Task: estimate the HSE06 ΔSCF on r2SCAN+rVV10 geometries result for a C atom (in C5H7O2; bonded to H and 2 C) of reacted acetylacetone (enol) (split into C5H7O2 (on Ga) and H (on O)) on hydroxylated β-Ga2O3(010) at a terminal OH coverage of 5.8 nm⁻² and a bridging OH coverage of 5.8 nm⁻² (coverage 0.73 per nm²) (remark: not checked against measurements; other products may be lower).
Answer: shift in carbon 1s binding energy from that of carbon bonded to hydrogen and 2 carbon atoms in acetylacetone vapour -0.68 eV

Q: What does r2SCAN on r2SCAN+rVV10 geometries give for a C atom (in C6H15InN; bonded to 2 H and 2 C) of the adsorbed product of the step O-H* + InMe2(dmp) → O-InMe(dmp)* + CH4 (dmp = 3-dimethylaminopropyl) on ZnO(0001) (wurtzite, hydroxylated, 5.6 bridging OH/nm²) (coverage 0.92 per nm²) (remark: the slab has an unscreened polarization field; the product may have lower forms)?
A: The ground-state q_Bader(C) is 0.03 e, the Bader charge on core-ionised C, counting the hole's positive charge is -1.09 e and the number of electrons gained by the adsorbate on core-hole formation from Bader analysis, which overestimates the charge transfer is 0.13.

Task: estimate the GGA-PBEsol result for a vacancy on the Al sublattice next to a N interstitial in ZrAl3 [I4/mmm, tetragonal] (vacancy on the 4c Al site, D023 structure) (remark: not checked against measurements).
Answer: defect formation energy relative to the lowest-energy N site at the Al-rich limit where a native defect becomes spontaneous 1.78 eV, defect formation energy relative to the lowest-energy N site at the Zr-rich limit where a native defect becomes spontaneous 0.34 eV and E_f − E_f,min for N sites at mid-range chemical potentials 0.77 eV

Task: estimate the r²SCAN result for (10-10) cleavage through a layer of substitutional B on Ga sites in GaN [P63mc, hexagonal] (wurtzite structure, 1.51 B per nm² or 1 per 4 primitive cells of the plane, neutral cell, cut between atomic planes 1.84 Å apart, with Ga and N outermost on both sides).
Answer: traction at a rigid opening displacement of 0.25 Å 33.3 GPa, traction at a rigid opening displacement of 0.45 Å 38.2 GPa, traction at a rigid opening displacement of 0.65 Å 35.8 GPa, traction at a rigid opening displacement of 0.9 Å 28.8 GPa, traction at a rigid opening displacement of 1.4 Å 15.0 GPa and traction at a rigid opening displacement of 2.2 Å 4.38 GPa

Task: estimate the r2SCAN on HSE06 geometries result for substitutional Pd on the Mg site in MgO (charge -1, spin 1/2, about D4h symmetry, nucleus: O with 5 Mg at 1.92 to 2.08 Å and 1 Pd at 2.38 Å, 2.38 Å from the atom with the most spin, mean of 2 alike) (remark: in a test radical the isotropic part was over 25% off the all-electron value).
Answer: ¹⁷O A_iso 10.3 MHz and ¹⁷O anisotropic HFCC A_aniso (A∥ = A_iso + 2A_aniso) 0.19 MHz

Task: estimate the HSE result for amorphous indium gallium zinc oxide (In:Ga:Zn = 10:1:1 in atomic ratio) with interstitial hydrogen (177-atom sample no. 5, Fermi level at the conduction band minimum, against ½H2) (remark: a learned potential made the glass; the activation energy is too high, to judge by measurements).
Answer: formation plus migration energy for long-range diffusion, from the lowest-energy site, charge state +1 -0.39 eV

Task: estimate the r2SCAN+rVV10 result for initially bare Cu2O(111), after replacing 4.8 O per nm² by 2 Cl each (1.24 nm² cell) (remark: a rebuilt layer, which a real surface needn't reach).
Answer: E_vac(modified) − E_vac(unmodified), each relative to the potential deep in the slab 0.69 eV

Q: What does r2SCAN+rVV10 on rev-vdW-DF2 geometries give for an ordered monolayer of the thiol C11H24OS (R-SH → RS* + ½ H2, R = 11-hydroxyundecyl) on clean Ag(111) single-crystal surface (3.97 molecules per nm², 2 per cell) (remark: not checked against measurements)?
A: The work function of the bare surface is 4.55 eV.

Task: estimate the r²SCAN result for Pt on Zr's site in Zr [P63/mmc] (remark: not checked against measurements).
Answer: solution energy of Pt relative to bulk Pt -1.24 eV

Task: estimate the r2SCAN molecular dynamics result for one impact of a neutral 50 eV Ar atom on Si(100)-(2×1), with one F on each dimer atom (incident at 75° from the normal, on a line that passes 0.63 Å from F 1.5 Å above the top and 1.83 Å from F 1.5 Å above the top, slab at 0 K, depths below the host's highest atom, negative above it) (remark: one trajectory, not a mean).
Answer: E_kin of the slab at 0.8 fs 0.00 eV, E_kin of the slab at 5 fs 0.00 eV, E_kin of the slab at 9.2 fs 0.00 eV, E_kin of the slab at 13.4 fs 0.00 eV, E_kin of the slab at 17.6 fs 0.00 eV and E_kin of the slab at 21.7 fs 0.00 eV

Task: estimate the r2SCAN+rVV10 result for initially bare W(110), after adsorbing 1.2 I per nm² (0.85 nm² cell).
Answer: average Bader charge, before surface modification, on surface W atoms that receive 1 added I -0.07 e, mean net atomic charge (Bader) after modification, surface W with 1 added I neighbours 0.05 e, average initial length of the W–W back bonds left unbroken by the modification, for surface W atoms that bond to 1 added I 2.718 angstrom and mean d(W–W) of intact back bonds, post-modification, surface W with 1 added I 2.741 angstrom

Task: estimate the rev-vdW-DF2 on r2SCAN+rVV10 geometries result for one Cd atom on free-standing monolayer 1T-PtSe2 with two Se vacancies, one in each face and as close as they can be (remark: the same calculation in r2SCAN+rVV10 missed its lab check).
Answer: adsorption energy at the most stable site, relative to the isolated atom (positive = bound) 1.15 eV, relative energy of the permeation transition state (reference: isolated atom) -0.18 eV, most favorable site energy, adatom on the perfect sheet as reference -1.07 eV and energy difference between the penetration transition state and an adatom on the pristine sheet, positive if the transition state is higher -0.10 eV

Task: estimate the DD-PBE0 result for one Cl atom replacing one O atom in amorphous Ga-Zn oxide (Ga:Zn atomic ratio 1:2) (at an O site originally bonded to Ga at 1.85 Å, Zn at 2.01 Å, Zn at 2.01 Å, Zn at 2.10 Å, Fermi level at the conduction band minimum, against ½Cl2 and ½O2) (remark: a learned potential made the glass; not checked against measurements; one site in one model; may include the glass's own relaxation; includes a lasting rearrangement of the glass).
Answer: energy required to form the defect in charge state +1 2.47 eV

Q: What does rev-vdW-DF2 give for CH3 on Al-terminated RuAl(100) with 11.2 preadsorbed CO per nm² (1.07 nm² cell) (remark: the layer rearranges into a higher form than its reference, and a lower one may exist)?
A: The minimum adsorbate–surface C–Al distance is 2.01 angstrom and the maximum C-H bond length within the adsorbate is 1.10 angstrom.

Q: What does PBEsol on HSE06 geometries give for Ga on Hf's site next to Sc on Hf's site in HfZrO4 [Pc] (polar orthorhombic phase, Hf and Zr in alternate (001) planes, charge -1, spin 1/2, about C1 symmetry, nucleus: Hf with 7 O at 2.03 to 2.31 Å, 4.7 Å from the atom with the most spin) (remark: this charge is never the stable one; the isotropic part lacks core polarization)?
A: The isotropic component of the ¹⁷⁷Hf hyperfine tensor is 3.68 MHz and the dipolar ¹⁷⁷Hf hyperfine coupling constant T (A∥ = a_iso + 2T) is 1.30 MHz.

Q: What does r2SCAN on HSE06 geometries give for substitutional W on the Si site in 3C-SiC [F-43m, cubic] (3C polytype, charge 0, spin 1, about Td symmetry, nucleus: C with 3 Si at 1.87 Å and 1 W at 2.03 Å, 2.03 Å from the atom with the most spin, mean of 4 alike)?
A: The spin density integrated over the atom's Voronoi cell is 0.052 electrons.

Task: estimate the r²SCAN result for O on C's site with added H near the interface of nitrided SiO2 on the polar faces of 4H-SiC (3.3 Å into the 4H-SiC from interface 1, the Si face, (0001), of 4H-SiC against nitrided SiO2) (remark: one site in one model; this method missed its lab check).
Answer: Si-H bond distance, charge state +1 1.467 angstrom, harmonic wavenumber of the Si-H stretching vibration for charge state +1 2246 cm⁻¹, anharmonic Si-H stretch LVM frequency, charge state +1 2199 cm⁻¹, Si-D stretch frequency in the harmonic approximation, charge state +1 1616 cm⁻¹ and anharmonic Si-D stretching frequency, charge state +1 1591 cm⁻¹

Task: estimate the r2SCAN-D4/SMD//B3LYP-D4 with 12 explicit outer waters result for the solution-phase equilibrium [Y(SO4)(H2O)7]⁺ ⇄ [Y(SO4)(OH)(H2O)6] + H⁺ (solvent: water) (ligand, in any protonation state: sulfate) (remark: the same calculation in ωB97M-V/SMD missed its lab check; the method's mean absolute error on like measurements is 2.6 log units).
Answer: pK_a at 25 °C 4.4

Task: estimate the transition-state theory with Eckart tunneling on PW6B95-D3(BJ)//ωB97X-D3(BJ) result for the gas-phase silylation InCl3 + Si2Cl6 → In(SiCl3)Cl2 + SiCl4 (remark: not checked against measurements).
Answer: log10(k∞/cm³ molecule⁻¹ s⁻¹) at 100 °C -33.2, log10(k∞/cm³ molecule⁻¹ s⁻¹) at 200 °C -29.5, log10(k∞/cm³ molecule⁻¹ s⁻¹) at 300 °C -27.0 and log10(k∞/cm³ molecule⁻¹ s⁻¹) at 400 °C -25.3

Task: estimate the optB86b-vdW on r2SCAN geometries result for a Zn interstitial in VN [P-6m2, hexagonal] (remark: not checked against measurements; a structure wasn't relaxed in its final electronic state).
Answer: solution energy of Zn relative to bulk Zn 9.73 eV

Task: estimate the ωB97M-V/SMD//B3LYP-D4 result for the aqueous cleavage of the Si-O bond of Si(CH3)2-O in the ring Si(CH3)2O(SiH2O) (a cluster model of a low-k organosilicate) by acid hydrolysis with H3O⁺ (3 further explicit waters, etchant at 1 mol/L, associative path) (remark: this method missed its lab check; probably too high, as the hydronium must stay beside the bond).
Answer: gas-phase electronic contribution to ΔG‡ at 25 °C -38.8 kJ/mol, contribution of implicit solvation to the free energy of activation at 25 °C 26.2 kJ/mol, ΔZPE term of the free-energy barrier ΔG‡ at 25 °C 4.6 kJ/mol, thermal contribution to the activation enthalpy (excluding zero-point energy) at 25 °C -2.9 kJ/mol and entropic component of the activation free energy (−TΔS, 25 °C) 58.8 kJ/mol

Task: estimate the DD-PBE0 on HSE06 geometries result for Al on Si's site next to a vacancy of O in ZrSiO4 [I41/amd] (charge 0, spin 1/2, about Cs symmetry, nucleus: Zr with 8 O at 2.12 to 2.28 Å, 3.63 Å from the atom with the most spin).
Answer: ⁹¹Zr quadrupole coupling constant CQ -25.5 MHz and spin density integrated over the atom's Voronoi cell 0.007 electrons

Q: What does CCSD(T) with measured sublimation enthalpies give for the reaction Mo(N(CH3)2)4(g) → Mo(s) + 8/3 CH3NCH2(g) + 2/3 N2(g) + 8/3 CH4(g)?
A: The 298 K reaction enthalpy is -1.22 eV.

Task: estimate the r2SCAN+rVV10 result for the etch step *Zr + *OH + HI(g) → *Zr-I + H2O(g) (HI turning OH into H2O) on hydroxylated monoclinic ZrO2(-111), with 2.3 terminal OH, 2.3 bridging OH and 2.3 H2O per nm² (1.33 nm² cell).
Answer: change in zero-point energy from isolated reactants to isolated products 0.05 eV

Q: What does HSE06 on r2SCAN geometries give for an O atom (bonded to 3 In and 1 Zn; 3.68 Å from the defect) at interstitial H (charge +1; as a hydroxyl; nearest metals Zn at 2.3 Å, In at 2.4 Å, In at 2.6 Å, In at 2.7 Å and In at 3.5 Å) in a-In–Ga–Zn–O with cation ratio In:Ga:Zn = 3:2:1 (remark: such values missed their lab check; a learned potential made the glass)?
A: The C_Q(¹⁷O) is 2.43 MHz.

Task: estimate the B3LYP-D4/C-PCM result for the third transition state in the aqueous cleavage of the Si-Ge bond of Si(OH)3-GeH3 (a cluster model of SiGe) by F⁻ with NH4⁺ (3 further explicit waters, etchant at 1 mol/L, its parts already together, associative path; at this point: H transfer).
Answer: Si–Ge distance to the leaving group 4.142 angstrom and unsigned wavenumber of the imaginary mode 1352 cm⁻¹

Task: estimate the HSE06-D3(BJ)//r2SCAN+rVV10 result for a neutral Zn atom on In's site in bare InAs(110) (1.57 nm² cell) (remark: r2SCAN+rVV10 missed its lab check; its electronic state is in doubt).
Answer: segregation energy from the sixth atomic layer to the top atomic layer, negative if favourable -0.26 eV, E_seg (layer 6 → layer 2), negative if favorable 0.09 eV, subsurface segregation energy from layer 6 to layer 3, negative if favored -0.01 eV and E_seg(6→4), negative = favourable -0.01 eV

Task: estimate the HSE result for a missing indium atom near the interface of In0.5Ga0.5As coherently grown on InP(001) (5.1 Å into the In0.5Ga0.5As from interface 1, at a site bonded to 4 As) (remark: one site in one model).
Answer: M_tot (spin) for charge state -3 0.00 Bohr magnetons and shortest As···As separation across the vacancy, charge state -3 3.50 angstrom

Task: estimate the PBEsol ΔSCF on r2SCAN+rVV10 geometries result for a C atom (bonded to H and 2 C; one of 5 alike) of intact adsorbed aniline on amorphous Al2O3 with 7.2 OH per nm² (coverage 0.90 per nm²) (remark: not checked against measurements; one small patch, and a learned potential made the glass; the surface is metastable, as it has a lower form).
Answer: C 1s XPS binding-energy shift w.r.t. C bonded to H and 2 C in gas-phase benzenamine, averaged over 5 such atoms 0.21 eV

Task: estimate the ωB97X-D3(BJ) result for gaseous Sn(CH2)(CH3)3.
Answer: μ 0.20 D

Task: estimate the PBEsol on HSE06 geometries result for In on Hf's site next to S on O's site in monoclinic HfO2 [P21/c] (charge 0, spin 1/2, on the O site with 3 Hf at a mean 2.08 Å, about C1 symmetry, nucleus: O with 3 Hf at 2.08 to 2.14 Å, 2.99 Å from the atom with the most spin) (remark: this charge is never the stable one).
Answer: ¹⁷O A_iso -5.20 MHz, ¹⁷O anisotropic HFCC A_aniso (A∥ = A_iso + 2A_aniso) -4.52 MHz, ¹⁷O quadrupole coupling constant 1.56 MHz and spin density integrated over the atom's Voronoi cell 0.032 electrons

Task: estimate the LC-ωPBE-D3(BJ)/SMD//B3LYP-D4 with no outer waters result for the aqueous conversion of [Ca(NH2OH)(OH)(H2O)6]⁺ (dodecahedral, singlet, ligand bound by 1 amine N, protonated at O on N) to [Ca(NH2O)(H2O)6]⁺ (capped trigonal prismatic, singlet, ligand bound by 1 O on N) (balanced by liquid water; ligand, in any protonation state: hydroxylamine) (remark: not checked against measurements).
Answer: ΔG⦵ at 25 °C -3.0 kJ/mol